Computed values

compound & symmetry & functional & result & experiment \\
\hline
fluorite-type Al2Cu & Fm-3m, No. 225 & DFT-PBEsol & lattice parameter a 5.738 Å; theoretical density 4.131 g/cm^3; average nearest-neighbor distance 2.485 Å & Al2Cu (θ, I4/mcm): density 4.36 g/cm³ \\
Ga1 Mn1 Ni3 Si1 & Pmma, No. 51 & DFT-PBE & lattice parameter a 5.062 Å; lattice constant b 4.014 Å; c-axis length 6.941 Å & - \\